Computed values

Crystal	Space group	Theory	Remark	Formation energy from the elements [eV atom⁻¹]
Mo8Pd	I4/mmm	LDA	doubtful: it includes the strain energy of another functional's geometry	0.12